DFT results

1. tetragonal zirconium monosulfide(001) (No. 129): DFT (r2SCAN) H adsorption energy (r2SCAN) 0.07 eV, r²SCAN adsorption energy of OH -0.889 eV, r²SCAN adsorption energy difference ΔE_H − ΔE_OH 0.95 eV
2. cubic Hf$_4$N(100) (No. 221): DFT (r2SCAN) H adsorption energy (r2SCAN) -0.92 eV, N adsorption energy (r2SCAN) -4.06 eV, hydrogen adsorption energy minus nitrogen adsorption energy with the r2SCAN meta-GGA functional 3.138 eV
3. tetragonal HfTa$_2$N(001) (No. 129): DFT (r2SCAN) H adsorption energy (r2SCAN) 0.03 eV, N adsorption energy (r2SCAN) 0.65 eV, hydrogen adsorption energy minus nitrogen adsorption energy with the r2SCAN meta-GGA functional -0.63 eV
4. Ba2Pd (Pnma), (001) surface: DFT (r2SCAN) H adsorption energy (r2SCAN) -0.65 eV, O adsorption energy (r2SCAN) -2.66 eV, hydrogen adsorption energy minus oxygen adsorption energy with the r2SCAN meta-GGA functional 2.01 eV
5. monoclinic Mn$_4$FeGa(001) (No. 12): DFT (r2SCAN) H adsorption energy (r2SCAN) -0.63 eV, N adsorption energy (r2SCAN) -1.61 eV, hydrogen adsorption energy minus nitrogen adsorption energy with the r2SCAN meta-GGA functional 0.98 eV
6. monoclinic Cu$_2$ZrTe$_3$(20-1) (No. 12), slab: large: DFT (r2SCAN) H adsorption energy (r2SCAN) 0.91 eV, r²SCAN adsorption energy of CO -0.79 eV, r²SCAN adsorption energy difference ΔE_H − ΔE_CO 1.70 eV
7. orthorhombic BaPd$_2$Sb(101) (No. 62): DFT (r2SCAN) H adsorption energy (r2SCAN) -0.75 eV, r²SCAN adsorption energy of CO -1.833 eV, r²SCAN adsorption energy difference ΔE_H − ΔE_CO 1.09 eV
8. orthorhombic Mn$_3$FeGe$_2$(100) (No. 38), slab: large: DFT (r2SCAN) H adsorption energy (r2SCAN) -0.178 eV, r²SCAN adsorption energy of CO -1.19 eV, r²SCAN adsorption energy difference ΔE_H − ΔE_CO 1.01 eV
9. cubic NiAsSe(100) (No. 198): DFT (r2SCAN) H adsorption energy (r2SCAN) 0.05 eV, r²SCAN adsorption energy of CO -0.71 eV, r²SCAN adsorption energy difference ΔE_H − ΔE_CO 0.76 eV
10. monoclinic MnNb$_2$Te$_6$(20-1) (No. 12): DFT (r2SCAN) H adsorption energy (r2SCAN) 0.35 eV, r²SCAN adsorption energy of OH 0.933 eV, r²SCAN adsorption energy difference ΔE_H − ΔE_OH -0.58 eV
11. Zr3N2 (R-3c): DFT (r2SCAN) H adsorption energy (r2SCAN) -1.16 eV
12. orthorhombic ZrGe$_3$(010) (No. 63): DFT (r2SCAN) H adsorption energy (r2SCAN) -0.41 eV
13. Cr3Au5 (Cmmm), (001) surface: DFT (r2SCAN) H adsorption energy (r2SCAN) -0.182 eV
14. rhombohedral Ti$_2$CN(10-14) (No. 166): DFT (r2SCAN) H adsorption energy (r2SCAN) 0.09 eV, N adsorption energy (r2SCAN) 0.16 eV, hydrogen adsorption energy minus nitrogen adsorption energy with the r2SCAN meta-GGA functional -0.076 eV
15. spinel LiTi$_2$O$_4$(100) (No. 227): DFT (r2SCAN) H adsorption energy (r2SCAN) -0.148 eV
16. hexagonal HfTa$_2$(10-10) (No. 194): DFT (r2SCAN) H adsorption energy (r2SCAN) -1.266 eV
17. tetragonal BaRu$_6$O$_{12}$(100) (No. 85): DFT (r2SCAN) H adsorption energy (r2SCAN) -1.127 eV, r²SCAN adsorption energy of CO -2.57 eV, r²SCAN adsorption energy difference ΔE_H − ΔE_CO 1.44 eV
18. Zr5Ge4 (P41212), (110) surface: DFT (r2SCAN) H adsorption energy (r2SCAN) -1.32 eV
19. cubic Mn$_2$Fe$_{21}$B$_6$(111) (No. 225): DFT (r2SCAN) H adsorption energy (r2SCAN) -0.719 eV
20. FeCo2Ge2 (Pmma), (001) surface: DFT (r2SCAN) H adsorption energy (r2SCAN) -0.79 eV, N adsorption energy (r2SCAN) 0.21 eV, hydrogen adsorption energy minus nitrogen adsorption energy with the r2SCAN meta-GGA functional -1.01 eV
21. trigonal Tl$_3$Te$_2$(10-11) (No. 164): DFT (r2SCAN) H adsorption energy (r2SCAN) 0.464 eV
22. orthorhombic YMnSi(101) (No. 62): DFT (r2SCAN) H adsorption energy (r2SCAN) -1.09 eV, N adsorption energy (r2SCAN) -2.06 eV, hydrogen adsorption energy minus nitrogen adsorption energy with the r2SCAN meta-GGA functional 0.96 eV
23. trigonal NiCuSb$_2$(10-10) (No. 164): DFT (r2SCAN) H adsorption energy (r2SCAN) 0.001 eV
24. trigonal Cu$_8$AlSi$_2$(0001) (No. 164), slab: large: DFT (r2SCAN) H adsorption energy (r2SCAN) 0.35 eV, r²SCAN adsorption energy of CH$_3$ 1.06 eV, r²SCAN adsorption energy difference ΔE_H − ΔE_CH$_3$ -0.71 eV